Calculated properties

r²SCAN predicts that the Ta-W-Co compound Ta3W2Co [P4/mmm] has a DOS within ~0.2 eV of E_F of 0.758 states/eV per atom.